Calculated properties

Task: estimate the DFT (r2SCAN) result for cubic HfRhZnAl in F-43m.
Answer: Bader volume averaged over Hf sites 13.3 Å³, Bader volume averaged over Rh sites 24.0 Å³, Bader volume averaged over Zn sites 15.5 Å³ and Bader volume averaged over Al sites 9.4 Å³

Q: What does r2SCAN+rVV10 give for hexagonal TaMoSe4 in P-6m2?
A: The bulk modulus is 49 GPa.

Q: What does DFT (r2SCAN) give for monoclinic ThZrN2Te in P21/m?
A: The calculated band gap Eg is 1.45 eV.

Task: estimate the r2SCAN+rVV10 result for monoclinic Ba6As2PN in P21/c.
Answer: shear modulus G 13.2 GPa, Young's modulus 35.2 GPa, Poisson coefficient 0.33, calculated density 4.84 g/cm³, bulk modulus B 34.8 GPa and AU 0.63

Task: estimate the DFT (r2SCAN) result for orthorhombic EuAuCd in Pnma.
Answer: slope of ln(magnetic moment) vs. ln(volume) 0.03 and bulk modulus B 58.1 GPa

Q: What does DFT (r2SCAN) give for Cu2MgSiS4 in I-42m?
A: The mean atoms-in-molecules (AIM) charge on Cu is 0.52 e, the mean atoms-in-molecules (AIM) charge on Mg is 1.68 e, the mean atoms-in-molecules (AIM) charge on Si is 2.64 e and the mean atoms-in-molecules (AIM) charge on S is -1.34 e.

Q: What does DFT (r2SCAN) give for Ag2AlAsS4 in P1?
A: The electron m* at 19° relative to the c axis is 0.65 mₑ, the effective electron mass at 14° to the [1−10] direction is 1.6 mₑ and the effective electron mass at 2° to the [11−1] direction is 2.1 mₑ.

Q: What does DFT (r2SCAN) give for tetragonal LaPd4Al8 in I4/mmm?
A: The La 5d partial density of states at the Fermi level per eV per La atom is 0.69, the La 4f partial density of states at the Fermi level per eV per La atom is 0.070, the Pd 4d partial density of states at the Fermi level per eV per Pd atom is 0.22 and the Al 3p partial density of states at the Fermi level per eV per Al atom is 0.21.